Q: What does r2SCAN+SOC give for FeCo₂Ga [Fm3̄m, No. 225]?
A: The magnetization M is 1.3 μ_B/atom.
Experiment gives it a saturation moment per atom of 1.29 μB.

Q: What does DFT (r2SCAN) give for LiLu₂NbO₆ [R3, No. 146]?
A: The volume is 13 A^3/atom.

Q: What does HISS give for SrFeCoSi₂ [I4̄m2, No. 119] (biaxially strained by +2.25% in the (001) plane)?
A: The calculated energy band gap is 0.0 eV.

Q: What does rSCAN give for Na₂AuCl [Fm3̄m, No. 225]?
A: The volume is 23 A^3/atom.

Task: estimate the optPBE-vdW result for MgBeGe₂As₂P₂ [C2, No. 5].
Answer: CBM effective mass 0.21 m_e

Q: What does LDA+SOC give for MnZnSe₂ [R3̄m, No. 166] (remark: not the ground state)?
A: The calculated energy band gap is 0.0 eV.

Task: estimate the MS2 result for CsRbLi4BiSb [Pmm2].
Answer: volume 31 A^3/atom

Q: What does hybrid DFT (HSE06) give for PtAl [Pnma]?
A: The density of states within about 0.4 eV of the Fermi energy is 0.246 states/eV per atom.

Q: What does DFT (r2SCAN) give for YCuNiB2C [I-4m2]?
A: The calculated energy band gap is 0.0 eV.

Task: estimate the DFT (r2SCAN) result for Mg₂Sb₂S₄BrCl [Cm, No. 8] (remark: doubtful).
Answer: CBM effective mass 0.44 m_e

Q: What does DFT (PBEsol) give for KRhO₂ [P6₃/mmc, No. 194]?
A: The volume is 12 A^3/atom.

Task: estimate the DFT (r2SCAN) result for C38-type MnAlGe (at 15 GPa).
Answer: ΔV/V_0 -9.748 %